Simulation summary

| compound | system | method | remark | result |
|---|---|---|---|---|
| the aqueous cleavage of the Hf-O bond of Hf(OH)3-OHf(OH)3 (a cluster model of HfO2) by HF2⁻ | 6 further explicit waters, etchant at 1 mol/L, a path on which the metal first binds the new group | ωB97M-V/C-PCM//B3LYP-D4 | this method missed its lab check; the change with temperature is unreliable; the metal has fewer neighbors than in many solids, so may react far more easily than its film; the metal may hold too few waters; ωB97M-V's barriers on metals are below measured ones; forms with a further bridge, which can be much lower, were left out | log10 of the pseudo-first-order Eyring rate constant per bond in s⁻¹ at 80 °C and 1 mol/L etchant 4.1 |
| β-silicon nitride | strontium substitutional on silicon, relaxed off-site Sr, interstitial–vacancy-like configuration, defect charge -2 | r²SCAN | - | interatomic distance between Sr and the closest of the nitrogen atoms neighboring it or its unrelaxed position 2.34 angstrom; longitudinal spring constant between strontium and its nearest nitrogen atom among the neighbors of its relaxed and initial positions 6.4 eV/Å²; d(Sr–N) for the 2nd–3rd closest N neighboring Sr or its starting site 2.47 angstrom; longitudinal force constant between Sr and each of the 2nd to 3rd nearest N atoms neighboring it or its starting site 3.1 eV/Å²; d(Sr–N) for the 4th closest N atom among the neighbours of Sr and of its initial site 2.51 angstrom; Sr–N stretching force constant for the 4th nearest N among the neighbors of Sr and of its initial site 3.0 eV/Å² |
| CoSi2(111) (Si-terminated)/Ru(0001) CSL interface with W in place of Co | area per solute 0.86 nm², surface cell ratio 7:13, relative rotation 5.2°, residual Ru strain 2% / 2% | PBEsol | the same calculation in r2SCAN missed its lab check; an idealized interface, with no sites tried inside the Ru; the conductor would break within itself first | Rice-Wang change in work of separation per solute atom, solute on the Ru fracture surface (negative if embrittling) 2.25 eV |
| (101) face of α-cristobalite (SiO2) bearing 4.9 single silanols (≡Si–OH) per square nanometre | reaction Sn-O-H* + Ti(OMe)4 → Sn-O-Ti(OMe)3* + MeOH (next cycle's ligand exchange; following O-H* + SnCl4 → O-SnCl3* + HCl and then O-SnCl3* + H2O → O-SnCl2(OH)* + HCl and then O-SnCl2(OH)* + H2O → O-SnCl(OH)2* + HCl and then O-SnCl(OH)2* + H2O → O-Sn(OH)3* + HCl; the grafted Sn is bonded to one O and one OH of the surface), cell area 1.63 nm² | HSE06-D3(BJ)//r²SCAN+rVV10 | other bonds change too; the starting surface has a lower form | calculated HOMO–LUMO gap of the thin slab at the TS (including surface states) 5.70 eV; calculated HOMO–LUMO gap of the thin slab after reaction (including surface states, any gaseous by-product removed) 5.18 eV; energy of the slab's highest occupied state with respect to vacuum after reaction and desorption of any gaseous byproduct -7.85 eV; slab LUMO energy relative to vacuum after the reaction step (any gaseous product removed) -2.67 eV |